Computed values

At the HSE06 level, NiHfF6 (Fm-3m) (remark: the magnetic order is undecided) shows a net magnetic moment μ of 0.0 μB/atom.